Computed values

- Ca8N5 [F-43m]: r2SCAN log moment slope with log volume 0.26, hydrostatic bulk modulus 57.7 GPa
- YHf₂Co₉ [R3̄m, No. 166]: r2SCAN log moment slope with log volume 1.24, hydrostatic bulk modulus 159 GPa
- HfVS4 [C2/m]: r²SCAN+rVV10 log moment slope with log volume 0.12, hydrostatic bulk modulus 31.2 GPa
- ThCr₂Si₂ [I4/mmm, No. 139]: r2SCAN log moment slope with log volume 0.82, hydrostatic bulk modulus 116 GPa
- Sc₂Zn₃ [Cmcm, No. 63]: r2SCAN log moment slope with log volume -0.72, hydrostatic bulk modulus 79.9 GPa
- Y2Ru3Zn [R-3m]: r2SCAN log moment slope with log volume 2.16, hydrostatic bulk modulus 142 GPa
- BaMnCuAs₂ [I4̄m2, No. 119]: r2SCAN log moment slope with log volume 0.29, hydrostatic bulk modulus 57.2 GPa
- LaFe₂SiN [Cmcm, No. 63]: r2SCAN log moment slope with log volume 0.83, hydrostatic bulk modulus 131 GPa